At the r2SCAN+rVV10 level, orthorhombic HgGeS [Pmmn] shows an onset of interband transitions of 0.85 eV, a solar absorptance of an opaque sample of 52 %, a T_vis of a 10 nm film of 15 %, a spectral extent of optical hyperbolicity of 0.00 eV and an average interband ε₂ between 800 and 2500 nm of 4.7.
According to DFT (r2SCAN), monoclinic Ag3OF [C2/m] has an onset of interband transitions of 0.54 eV, a solar absorptance of an opaque sample of 73 %, a T_vis of a 10 nm film of 60 %, a spectral extent of optical hyperbolicity of 0.00 eV and an average interband ε₂ between 800 and 2500 nm of 2.4.
According to DFT (r2SCAN), monoclinic AuCuTeSe3 [P2_1/m] has an onset of interband transitions of 0.67 eV, a solar absorptance of an opaque sample of 54 %, a T_vis of a 10 nm film of 30 %, a spectral extent of optical hyperbolicity of 0.00 eV and an average interband ε₂ between 800 and 2500 nm of 11.
At the DFT (r2SCAN) level, tetragonal CaBa2B18 [P4/mmm] shows an onset of interband transitions of 1.97 eV, a solar absorptance of an opaque sample of 71 %, a T_vis of a 10 nm film of 57 %, a spectral extent of optical hyperbolicity of 0.00 eV and an average interband ε₂ between 800 and 2500 nm of 0.04.
According to r2SCAN+rVV10, rhombohedral ZrIn3Sc3Se8 [R-3m] has an onset of interband transitions of 1.20 eV, a solar absorptance of an opaque sample of 65 %, a T_vis of a 10 nm film of 40 %, a spectral extent of optical hyperbolicity of 0.00 eV and an average interband ε₂ between 800 and 2500 nm of 0.82.
According to r2SCAN+rVV10, orthorhombic Ba11Sb10 [Immm] has an onset of interband transitions of 0.69 eV, a solar absorptance of an opaque sample of 62 %, a T_vis of a 10 nm film of 34 %, a spectral extent of optical hyperbolicity of 0.00 eV and an average interband ε₂ between 800 and 2500 nm of 3.9.
At the DFT (r2SCAN) level, AcAlIO6 [P312] shows an onset of interband transitions of 3.17 eV, a solar absorptance of an opaque sample of 87 %, a T_vis of a 10 nm film of 95 %, a spectral extent of optical hyperbolicity of 0.00 eV and an average interband ε₂ between 800 and 2500 nm of 0.00.
According to DFT (r2SCAN), ScRuAl [I4mm] has an onset of interband transitions of 0.47 eV, a solar absorptance of an opaque sample of 49 %, a T_vis of a 10 nm film of 23 %, a spectral extent of optical hyperbolicity of 0.00 eV and an average interband ε₂ between 800 and 2500 nm of 22.